formula & theory & remark & result \\
\hline
Au in Cu at 600 °C and −0.8 GPa & DFT-PBEsol & positive pressure is hydrostatic tension & solute-vacancy binding energy 0.153 eV; exchange barrier 0.816 eV; solute's relaxation volume 6.63 Å³ \\
isolated Bi atom in bulk Ag subjected to +1.5 GPa at 320 °C & our DFT code (LDA) & positive pressure is hydrostatic tension & solute-vacancy binding energy 0.424 eV; attempt frequency 2.00 THz; log10 of the solute's D in cm²/s -13.91 \\
isolated Sc atom in bulk Cu subjected to −0.8 GPa at 500 °C & our DFT code (LDA) & positive pressure is hydrostatic tension & solute-vacancy binding energy 0.311 eV; solute's relaxation volume 8.56 Å³; attempt frequency 5.98 THz; log10 of the solute's D in cm²/s -14.35 \\
isolated Sb atom in bulk Ir subjected to +0.5 GPa at 800 °C & DFT-PBEsol & positive pressure is hydrostatic tension & solute-vacancy binding energy 0.683 eV; solute's relaxation volume 5.04 Å³; attempt frequency 2.22 THz \\
isolated Tl atom in bulk Cu subjected to −1.5 GPa at 100 °C & DFT-PBEsol & positive pressure is hydrostatic tension & solute-vacancy binding energy 0.418 eV; exchange barrier 0.299 eV; solute's relaxation volume 11.5 Å³ \\
isolated Sb atom in bulk Cu subjected to −1.5 GPa at 350 °C & DFT-PBEsol & positive pressure is hydrostatic tension & solute-vacancy binding energy 0.483 eV; exchange barrier 0.459 eV \\
isolated Ga atom in bulk Ag subjected to −1.2 GPa at 415 °C & DFT-PBEsol & positive pressure is hydrostatic tension & solute-vacancy binding energy 0.0689 eV; solute's relaxation volume -1.81 Å³ \\
Nb in Cu at 535 °C and −0.3 GPa & DFT-PBEsol & positive pressure is hydrostatic tension & solute-vacancy binding energy 0.0869 eV; solute's relaxation volume 7.94 Å³; attempt frequency 4.64 THz \\
isolated Tl atom in bulk Ag subjected to +0.2 GPa at 370 °C & DFT-PBEsol & positive pressure is hydrostatic tension & solute-vacancy binding energy 0.174 eV; exchange barrier 0.349 eV \\
isolated Sn atom in bulk Ag subjected to +0.6 GPa at 500 °C & DFT-PBEsol & positive pressure is hydrostatic tension & solute-vacancy binding energy 0.181 eV; exchange barrier 0.483 eV; solute's relaxation volume 4.71 Å³ \\
isolated Pb atom in bulk Ir subjected to −0.3 GPa at 745 °C & VASP (PBE) & positive pressure is hydrostatic tension & solute-vacancy binding energy 0.645 eV; solute's relaxation volume 7.63 Å³; attempt frequency 1.92 THz; log10 of the solute's D in cm²/s -17.27 \\
isolated Zr atom in bulk Cu subjected to −0.8 GPa at 300 °C & our DFT code (LDA) & positive pressure is hydrostatic tension & solute-vacancy binding energy 0.457 eV; solute's relaxation volume 11.5 Å³; attempt frequency 4.95 THz; log10 of the solute's D in cm²/s -17.08 \\
isolated Sb atom in bulk Ag subjected to +1 GPa at 350 °C & our DFT code (LDA) & positive pressure is hydrostatic tension & solute-vacancy binding energy 0.381 eV; exchange barrier 0.529 eV; log10 of the solute's D in cm²/s -14.26 \\
isolated Sn atom in bulk Cu subjected to +0.6 GPa at 360 °C & DFT-PBEsol & positive pressure is hydrostatic tension & solute-vacancy binding energy 0.363 eV; solute's relaxation volume 10.0 Å³; attempt frequency 3.15 THz \\